First-principles data

At the r2SCAN+rVV10 level, the reaction MeOH → OMe* + H* (dissociative adsorption) on unpassivated InAs(110) surface (lateral cell area of 1.57 nm²) shows a d(H–As) at the TS (bond formed) of 1.65 Å, a d(O–In) at the TS (bond formed) of 2.09 Å, a TS bond length of the H–O bond that is cleaved of 1.55 Å and a lower-bound estimate of the transition structure's imaginary frequency of 458 cm^-1.